{"formula": "SiGe", "sg": "Pmma", "case": "-1% biaxial strain in the (100) plane", "xc": "DFT (LDA)", "E_strain [meV/atom]": 2.582, "mean in-plane stress (negative in compression) [GPa]": -2.031}
{"formula": "CoCu", "sg": "C2/m", "case": "+3.38% shear strain between [001] and [010]", "xc": "EAM (force field)", "E_strain [meV/atom]": 2.296, "shear stress component [GPa]": 1.887}
{"formula": "Cd2ZnTe3", "sg": "Imm2", "case": "+0.75% uniaxial strain along [001]", "xc": "bond-order (force field)", "E_strain [meV/atom]": 0.207, "σ_uniaxial (tensile > 0) [GPa]": 0.279}
{"formula": "CdHg2S3", "sg": "Cm", "case": "-1% biaxial strain in the (100) plane", "xc": "DFT-PBEsol", "E_strain [meV/atom]": 1.611, "mean in-plane stress (negative in compression) [GPa]": -0.942}
{"formula": "TiO2(B)", "sg": "C2/m", "case": "+3% biaxial strain in the (001) plane", "xc": "Buckingham (force field)", "E_strain [meV/atom]": 23.22, "mean in-plane stress (negative in compression) [GPa]": 9.683}
{"formula": "perovskite CsCaCl3", "case": "-3% biaxial strain in the (110) plane", "xc": "PET-MAD-S 1.6+D3(BJ) (machine-learned potential)", "E_strain [meV/atom]": 10.17, "mean in-plane stress (negative in compression) [GPa]": -1.841}
{"formula": "SiO2", "sg": "Pna2_1", "case": "-3% uniaxial strain along [001]", "xc": "non-SCC DFTB (tight binding)", "E_strain [meV/atom]": 3.010, "σ_uniaxial (tensile > 0) [GPa]": -2.270}
{"formula": "KLi4NbO5", "sg": "P-1", "case": "+3% biaxial strain in the (001) plane", "xc": "DFT-PBEsol", "E_strain [meV/atom]": 10.38, "mean in-plane stress (negative in compression) [GPa]": 5.265}